Calculated properties

crystal  symmetry  theory  remark  enthalpy of formation [eV per atom]
barium aluminum tantalate  P4/mmm  HSE06 hybrid DFT  doubtful: it includes the strain energy of another functional's geometry  -3.10
ZrSeS  P2/m  DFT-LDA  doubtful: it includes the strain energy of another functional's geometry  -1.51
Zr<sub>2</sub>WV<sub>3</sub>  R-3m  HSE06 hybrid DFT  -  0.01
ordered In<sub>0.75</sub>Ga<sub>0.25</sub>P<sub>0.75</sub>Sb<sub>0.25</sub>  Pmm2  GGA-PBEsol  -  -0.16
MgTlO<sub>6</sub>I  P312  DFT-LDA  -  -1.32
NbW  Pmm2  PET-OMAD-S (machine-learned potential)  -  0.09
BaSrMg4Ag6  P6/mmm  WC  -  -0.24
Ca<sub>3</sub>SbBrCl<sub>2</sub>  P4/mmm  vdW-DF2  -  -2.15
Sc2InO  R-3m  GGA-PBEsol  -  -1.78
CaAl<sub>4</sub>  I4/mmm  MS1  -  -0.23
VRuO4  Cmmm  r2SCAN meta-GGA  doubtful: the cells may be in different spin or electronic states, so their differences needn't come from the stated change  -1.86
Nb3AuN  Pm-3m  DFT-LDA  -  -0.76
MnFeB<sub>2</sub>  Amm2  SCAN  doubtful: it includes the strain energy of another functional's geometry  -0.42
LaInGaSn  Pmmm  DFT-LDA  -  -0.57
CaAl2Cu4  I4/mmm  DFT-LDA  -  -0.26
CuHg<sub>2</sub>GaTeS<sub>3</sub>  P1  MACE-MPA-0 (machine-learned potential)  -  -0.31